At the optB88-vdW level, a 2D slab of MoO2Br2 (isotropic in-plane strain of +1%) shows a calculated minimum direct band gap of 1.077 eV.
At the PET-OMat-S (machine-learned potential) level, Ti2ZrNbGe2Si6 [C222] (+0.8% biaxial strain in the (010) plane) shows a mean atomic volume of 15.7 Å3/atom.
According to BLYP, CoNiAl2 [P4/mmm] (remark: doubtful: it includes the strain energy of another functional's geometry) has a formation energy per atom of -0.60 eV/atom.
According to PBE0@PBE, orthorhombic Ga2AlAs3 [Imm2] ((001) in-plane biaxial strain of +1%) has a calculated band gap of 2.16 eV.
According to PBEsol, rhombohedral CdZnSeTe [R3m] (remark: without LO-TO splitting) has a highest optical phonon frequency at Γ of 207 cm^-1.
At the rev-vdW-DF2 level, Nb2W3 [Fmmm] (remark: doubtful: it includes the strain energy of another functional's geometry) shows a formation energy per atom of -0.06 eV/atom.
According to HSE06, monoclinic SnGe3Se4 [Pm] (uniaxial [010] strain of -2.4%) has a calculated minimum direct band gap of 1.314 eV.
According to PBE, Al2CS [R3m] (+1% uniaxial strain along [11-20]) (remark: without LO-TO splitting) has a highest optical phonon frequency at Γ of 717 cm^-1.